With GGA-PBE, we obtain for a neutral native gallium interstitial in 2H-silver gallium oxide in P63/mmc (32-atom cell, from the pure elements) an E_form of 2.41 eV.
Calculations on a neutral Sn vacancy in SnSiGe2 in Pmn21 (32-atom cell, from the pure elements) with MACE-MPA-0 (machine-learned potential) yield an E_form of 1.47 eV.
Calculations on an antimony-for-selenium substitution (site 1 of 2) in Al2Se2ClBr in Pmm2 (under -1.2% of biaxial strain in the (001) plane (on the ordered crystal's own axes), 12.5% Sb) with LDA (remark: doubtful) yield a net magnetic moment of the simulation cell (spin only) of 0.000 Bohr magnetons and a maximum site-projected spin moment of 0.000 Bohr magnetons.
With HSEsol, we obtain for the (11-20) surface of LaAgO2 in P63/mmc (9.6 Å film) a calculated direct band gap of 3.576 eV.
With HSE06, we obtain for WMo3Se8 in P-6m2 a calculated largest gap near EF of 1.377 eV and a calculated energy gap between occupied and unoccupied states of 1.377 eV.
Calculations on the (001) surface of rutile tin dioxide (6.4 Å film) with r²SCAN yield an electron affinity (EA) of 5.87 eV. When SnO2 (P42/mnm) is measured, the electron affinity is 4.8 eV.
With LDA, we obtain for the (010) surface of TiRuO4 in Cmmm (6.7 Å film) an electronic density of states near the Fermi level (within about 0.2 eV) of 0.784 states/eV per atom, a spin polarization ratio near the Fermi energy of -7.88 % and a maximum site-projected spin moment of 0.457 Bohr magnetons.
Calculations on a neutral indium monovacancy in AlCu2InO4 in P-3m1 (32-atom cell) with GGA-PBE yield a net magnetic moment of the simulation cell (spin only) of 3 Bohr magnetons and a maximum site-projected spin moment of 0.211 Bohr magnetons.
Calculations on Ta3Nb4VC5N3 in Cm with MACE-MPA-0 (machine-learned potential) yield a K0 of 294 GPa.
With GGA-PBE, we obtain for a slab model of the (001) surface of PdAu2 (about 12 Å thick) an electronic density of states near the Fermi level (within about 0.2 eV) of 0.432 states/eV per atom.
With GGA-PBE, we obtain for the (001) surface of HfTi4N5 in Immm (15.1 Å film) (remark: doubtful: it includes the strain energy of another functional's geometry) a γ_surf of 2.63 J m⁻².
Calculations on neutral carbon on the germanium site in Si3CGe2 in Cm (30-atom cell) with GFN1-xTB (tight binding) yield an electronic density of states near the Fermi level (within about 0.4 eV) of 0.056 states/eV per atom.